Computed values

| Formula | Space group | Theory | Polycrystalline transverse sound velocity [km/s] | Debye temperature (elastic) [K] |
|---|---|---|---|---|
| K2CdThTe4 | P2/m, monoclinic | DFT-PBEsol | 1.396 | 142.1 |
| SnSi5C6 | P-4m2, tetragonal | GFN1-xTB (tight binding) | 5.570 | 812.7 |
| Cd2AlPN4 | Pmn21, orthorhombic | DFT-PBEsol | 3.572 | 519.8 |
| Al5PSb4 | I-4 | DFT-PBEsol | 2.808 | 309.3 |
| Cs4Cd2SeS3 | Cm | MACE-MPA-0 (machine-learned potential) | 1.231 | 123.7 |
| B2NP | P-4m2 | hybrid DFT (HSE06) | 8.345 | 1337 |
| PdSnSb2 | Cmmm, orthorhombic | HISS | 1.545 | 179.5 |
| BAl6P6As | R3m, rhombohedral | DFT-PBEsol | 4.173 | 513.9 |